| compound | space group | functional | effective mass of electrons [m_0] |
|---|---|---|---|
| Al2Mo3O12 | Pbcn | r2SCAN | 10.00 |